Calculated properties

According to r2SCAN, substitutional Al on the In site neighboring substitutional C on the O site in c-In$_{2}$O$_{3}$ (charge state +2, at the In site coordinated by 6 O at 2.13–2.23 Å) (remark: such values missed their lab check) has an initial-state O 1s core-level binding-energy shift relative to the perfect crystal (single atom 2.1 Å from the defect center, lower value of the 2 inequivalent sites at that distance) of 1.30 eV, an initial-state O 1s core-level binding energy shift relative to the pristine crystal for an atom 2.1 Å from the defect center (higher value of 2 inequivalent site types at that distance) of 1.38 eV, an initial-state O 1s BE shift vs. pristine bulk (one atom, 2.2 Å from defect center) of 2.59 eV, an initial-state O 1s BE shift vs. pristine bulk (one atom, 2.3 Å from defect center) of 2.56 eV, an initial-state O 1s BE shift vs. pristine bulk (one atom, 2.8 Å from defect center) of 0.92 eV and an initial-state O 1s core-level binding-energy shift relative to the perfect crystal (single atom 3.5 Å from the defect center, lower value of the 2 inequivalent sites at that distance) of 0.74 eV.
According to r2SCAN, substitutional Mo on the Ga site in β-Ga$_{2}$O$_{3}$ (C2/m, no. 12) (charge state +3, at the Ga site coordinated by 4 O at 1.84–1.87 Å) (remark: such values missed their lab check) has an O 1s E$_{B}$(defective) − E$_{B}$(pristine), initial state only, single atom, 3rd highest value of 3 kinds of site at 1.8 Å from the defect centre of 2.60 eV, an initial-state O 1s core-level binding-energy shift relative to the perfect crystal, averaged over 2 atoms 1.8 Å from the defect center (2nd highest value among 3 site types at that distance) of 2.84 eV, an initial-state ΔE$_{B}$(O 1s), defective minus perfect crystal, for a single atom 1.8 Å from the defect centre (highest signed value of 3 site types there) of 3.15 eV, an initial-state O 1s BE shift vs. pristine bulk (one atom, 2.9 Å from defect center) of 1.30 eV, an initial-state O 1s core-level binding-energy shift relative to the perfect crystal, averaged over 2 atoms 3.3 Å from the defect center of 1.00 eV and a mean O 1s BE shift vs. defect-free bulk in the initial-state approximation (2 atoms 3.4 Å from the defect centre, lower-valued of 2 groups at this distance) of 0.92 eV.
At the r2SCAN level, substitutional Hf on the In site neighboring antisite Zn on the Ga sublattice in monoclinic InGaZnO$_{4}$ (P2/m, no. 10) (q = 0 defect on the In lattice site with d(In–O) = 2.17–2.23 Å (×6), Ga/Zn row-ordered model) (remark: such values missed their lab check) shows an initial-state O 1s core-level binding-energy shift relative to the perfect crystal, averaged over 2 atoms 1.3 Å from the defect center of -0.38 eV, an initial-state O 1s core-level binding-energy shift relative to the perfect crystal, averaged over 2 atoms 2.8 Å from the defect center of -0.14 eV, an initial-state O 1s core-level binding-energy shift relative to the perfect crystal, averaged over 2 atoms 3.0 Å from the defect center of -0.45 eV, an initial-state O 1s core-level binding-energy shift relative to the perfect crystal, averaged over 2 atoms 3.1 Å from the defect center of -0.12 eV, an initial-state O 1s BE shift vs. pristine bulk (one atom, 3.6 Å from defect center) of -0.01 eV and an initial-state O 1s BE shift vs. pristine bulk (one atom, 4.0 Å from defect center) of -0.08 eV.
According to r2SCAN, substitutional F on the O site neighboring substitutional Mg on the Al site in alpha-Al$_{2}$O$_{3}$ (defect charge of 0) (remark: such values missed their lab check) has an initial-state O 1s core-level binding-energy shift relative to the perfect crystal (single atom 2.2 Å from the defect center, lower value of the 2 inequivalent sites at that distance) of -0.48 eV, an initial-state O 1s core-level binding energy shift relative to the pristine crystal for an atom 2.2 Å from the defect center (higher value of 2 inequivalent site types at that distance) of -0.31 eV, an initial-state O 1s BE shift vs. pristine bulk (one atom, 2.3 Å from defect center) of -0.60 eV, an initial-state O 1s BE shift vs. pristine bulk (one atom, 2.4 Å from defect center) of -0.61 eV, an initial-state O 1s BE shift vs. pristine bulk (one atom, 2.7 Å from defect center) of 0.31 eV and an initial-state O 1s BE shift vs. pristine bulk (one atom, 2.9 Å from defect center) of 0.13 eV.
According to r2SCAN, substitutional Al on the Zr site in m-ZrO$_{2}$ (defect charge of -1) (remark: such values missed their lab check) has an initial-state O 1s core-level binding-energy shift relative to the perfect crystal, averaged over 3 atoms 1.9 Å from the defect center of -0.42 eV, an initial-state O 1s BE shift vs. pristine bulk (one atom, 2.0 Å from defect center) of -0.49 eV, an initial-state O 1s core-level binding-energy shift relative to the perfect crystal (single atom 2.1 Å from the defect center, lower value of the 2 inequivalent sites at that distance) of -0.46 eV, an initial-state O 1s core-level binding energy shift relative to the pristine crystal for an atom 2.1 Å from the defect center (higher value of 2 inequivalent site types at that distance) of -0.34 eV, an initial-state O 1s BE shift vs. pristine bulk (one atom, 2.8 Å from defect center) of -0.80 eV and an initial-state O 1s BE shift vs. pristine bulk (one atom, 3.5 Å from defect center) of -0.19 eV.
At the r2SCAN level, N on O's site next to a vacancy of O in HfZrO4 (Pc) (polar orthorhombic phase, Hf and Zr in alternate (001) planes, charge -1, on the O site with 2 Hf at 2.12 to 2.24 Å and 2 Zr at 2.15 to 2.26 Å and the O site with 2 Hf at 2.13 to 2.25 Å and 2 Zr at 2.13 to 2.26 Å) (remark: such values missed their lab check) shows an initial-state O 1s BE shift vs. pristine bulk (one atom, 3.7 Å from defect center) of -0.01 eV, an initial-state O 1s BE shift vs. pristine bulk (one atom, 3.9 Å from defect center) of -0.13 eV, an initial-state O 1s BE shift vs. pristine bulk (one atom, 4.9 Å from defect center) of -0.27 eV and an initial-state O 1s BE shift vs. pristine bulk (one atom, 5.1 Å from defect center) of -0.25 eV.
According to r2SCAN, the Cu interstitial in m-HfO$_{2}$ (defect charge of +1) (remark: such values missed their lab check) has an initial-state O 1s BE shift vs. pristine bulk (one atom, 3.1 Å from defect center) of 0.29 eV and an initial-state O 1s BE shift vs. pristine bulk (one atom, 3.3 Å from defect center) of 0.20 eV.
According to r2SCAN, substitutional S on the O site neighboring the H interstitial in low quartz (SiO$_{2}$) (defect charge of +1) (remark: such values missed their lab check) has an initial-state O 1s BE shift vs. pristine bulk (one atom, 2.5 Å from defect center) of 1.19 eV, an O 1s E$_{B}$(defective) − E$_{B}$(pristine), initial state only, single atom, 3rd highest value of 3 kinds of site at 2.7 Å from the defect centre of 0.86 eV, an initial-state O 1s core-level binding energy shift relative to the pristine crystal for an atom 2.7 Å from the defect center (2nd highest value among 3 inequivalent site types at that distance) of 1.14 eV, an initial-state ΔE$_{B}$(O 1s), defective minus perfect crystal, for a single atom 2.7 Å from the defect centre (highest signed value of 3 site types there) of 1.24 eV, an initial-state O 1s BE shift vs. pristine bulk (one atom, 2.9 Å from defect center) of 1.21 eV and an initial-state O 1s BE shift vs. pristine bulk (one atom, 3.3 Å from defect center) of 1.28 eV.
At the r2SCAN level, a Zn vacancy neighboring the H interstitial in zincite (ZnO) (defect charge of -1) (remark: such values missed their lab check) shows an initial-state O 1s BE shift vs. pristine bulk (one atom, 1.5 Å from defect center) of 0.70 eV, an initial-state O 1s core-level binding-energy shift relative to the perfect crystal, averaged over 3 atoms 2.3 Å from the defect center of -1.41 eV and an initial-state O 1s BE shift vs. pristine bulk (one atom, 3.2 Å from defect center) of -0.38 eV.
According to r2SCAN, Al on Si's site next to a vacancy of N in Si2N2O (Cmc21) (charge 0) (remark: such values missed their lab check) has an initial-state O 1s BE shift vs. pristine bulk (one atom, 3.0 Å from defect center) of 0.22 eV, an initial-state N 1s BE shift vs. pristine bulk (one atom, 3.0 Å from defect center) of 0.23 eV, an initial-state O 1s BE shift vs. pristine bulk (one atom, 3.2 Å from defect center) of 0.33 eV, an initial-state Si 2p BE shift vs. pristine bulk (one atom, 3.4 Å from defect center) of -0.34 eV, an initial-state Si 2p BE shift vs. pristine bulk (one atom, 3.5 Å from defect center) of -0.18 eV and an initial-state Si 2p BE shift vs. pristine bulk (one atom, 3.7 Å from defect center) of -0.16 eV.
According to r2SCAN, substitutional C on the O site in rock-salt MgO (defect charge of +4) (remark: such values missed their lab check) has an initial-state O 1s core-level binding-energy shift relative to the perfect crystal, averaged over 3 atoms 2.0 Å from the defect center of 4.03 eV, an initial-state O 1s core-level binding-energy shift relative to the perfect crystal, averaged over 2 atoms 3.1 Å from the defect center of 1.76 eV, an initial-state O 1s core-level binding-energy shift relative to the perfect crystal, averaged over 2 atoms 3.6 Å from the defect center of 1.52 eV and an initial-state O 1s BE shift vs. pristine bulk (one atom, 3.7 Å from defect center) of 1.52 eV.
According to r2SCAN, the H interstitial in rutile TiO$_{2}$ (defect charge of +1) (remark: such values missed their lab check) has an initial-state O 1s BE shift vs. pristine bulk (one atom, 4.0 Å from defect center) of 0.14 eV, an initial-state O 1s core-level binding-energy shift relative to the perfect crystal, averaged over 2 atoms 4.2 Å from the defect center of 0.15 eV and an initial-state O 1s core-level binding-energy shift relative to the perfect crystal, averaged over 2 atoms 5.0 Å from the defect center of -0.07 eV.
According to r2SCAN, the H interstitial in rhombohedral LaAlO$_{3}$ (defect charge of +1) (remark: such values missed their lab check) has an initial-state O 1s BE shift vs. pristine bulk (one atom, 3.0 Å from defect center) of 0.09 eV, an initial-state O 1s core-level binding-energy shift relative to the perfect crystal (single atom 3.2 Å from the defect center, lower value of the 2 inequivalent sites at that distance) of 0.04 eV, an initial-state O 1s core-level binding energy shift relative to the pristine crystal for an atom 3.2 Å from the defect center (higher value of 2 inequivalent site types at that distance) of 0.18 eV, an initial-state O 1s BE shift vs. pristine bulk (one atom, 3.6 Å from defect center) of 0.27 eV and an initial-state O 1s BE shift vs. pristine bulk (one atom, 4.8 Å from defect center) of 0.21 eV.
At the r2SCAN level, substitutional Ti on the Ge site in tetragonal GeO$_{2}$ (defect charge of 0) (remark: such values missed their lab check) shows an initial-state O 1s core-level binding-energy shift relative to the perfect crystal, averaged over 4 atoms 1.9 Å from the defect center of -0.14 eV, an initial-state O 1s core-level binding-energy shift relative to the perfect crystal, averaged over 2 atoms 2.0 Å from the defect center of -0.09 eV, an initial-state Ge 2p core-level binding-energy shift relative to the perfect crystal, averaged over 2 atoms 2.9 Å from the defect center of -0.01 eV, an initial-state O 1s core-level binding-energy shift relative to the perfect crystal, averaged over 4 atoms 3.3 Å from the defect center of 0.01 eV, an initial-state O 1s core-level binding-energy shift relative to the perfect crystal, averaged over 3 atoms 3.4 Å from the defect center of 0.00 eV and an initial-state O 1s core-level binding-energy shift relative to the perfect crystal, averaged over 2 atoms 5.2 Å from the defect center of 0.04 eV.